formula & symmetry & case & theory & average electron effective mass [mₑ] \\
\hline
KBaAs & No. 189 & constrained to the KBaSb lattice & MN12-SX & 0.18 \\